Simulation summary

Compound & Space group & Method & Density of states at the Fermi level [per eV per atom] \\
\hline
Na$_{3}$MnCr$_{2}$Se$_{6}$ & C2/m, No. 12 & r2SCAN & 0.28 \\
Ce$_{2}$WMoN$_{6}$ & P2$_{1}$/c, No. 14 & r2SCAN & 0.55 \\
LaBi$_{3}$ & Cmcm, No. 63 & r2SCAN+rVV10 & 0.54 \\
Sc$_{8}$RuAg$_{2}$ & C2/m, No. 12 & r2SCAN & 0.36 \\
Y$_{4}$Te$_{3}$S & R$\bar{3}$m, No. 166 & r2SCAN+rVV10 & 0.39 \\
Ca$_{2}$AuGe$_{3}$ & Fmmm, No. 69 & r2SCAN & 0.13 \\
Ta$_{6}$ReTc & I4/mmm, No. 139 & r2SCAN & 0.56 \\
CsKBiO3 & C2/c & r2SCAN & 0.18 \\
Ca2Pd7 & R-3m & r2SCAN & 0.77 \\
CaIn$_{3}$Sn$_{2}$ & Cmmm, No. 65 & r2SCAN & 0.54 \\
Co$_{5}$Ga$_{3}$ & Cmmm, No. 65 & r2SCAN & 0.27 \\
Y$_{6}$Si$_{2}$AsTe$_{3}$ & C2/m, No. 12 & r2SCAN+rVV10 & 0.20 \\
Mn$_{2}$CoSn & Imm2, No. 44 & r2SCAN & 0.56 \\
ZrTiCu$_{2}$Sn$_{4}$ & P4mm, No. 99 & r2SCAN & 0.57 \\
Sc$_{5}$Rh & C2/m, No. 12 & r2SCAN & 0.76 \\
Ba$_{2}$Ag$_{12}$Sb$_{7}$ & P$\bar{3}$, No. 147 & r2SCAN & 0.34 \\